{"formula": "MnPO4·H2O", "sg": "C2/c", "xc": "r²SCAN+U shifted to the HSE06 gap", "energy at which direct absorption first reaches 1 per micrometre [eV]": 3.93, "calculated onset–gap separation (E_onset − E_gap) [eV]": 0.10, "energy at which direct absorption first reaches 10 per micrometre [eV]": 4.61, "direct absorption coefficient at 589 nm [per μm]": 0.00, "ideal solar cell efficiency η (thickness L = 0.5 μm, direct absorption) [%]": 0.1}
{"formula": "Pd3PtAu12", "sg": "P4/mmm", "xc": "r²SCAN", "closest Pd–Au contact distance [Å]": 2.87, "closest Pt–Au contact distance [Å]": 2.87}
{"formula": "CoSbO2I", "sg": "P21/m", "xc": "HSE06", "calculated bandgap energy [eV]": 2.74}
{"formula": "Ag15InAl4", "sg": "P4/mmm", "xc": "r²SCAN", "partial DOS of Ag 4d states at E_F per eV and Ag atom": 0.049, "partial DOS of In 5s states at E_F per eV and In atom": 0.086, "partial DOS of In 5p states at E_F per eV and In atom": 0.54, "partial DOS of Al 3p states at E_F per eV and Al atom": 0.57}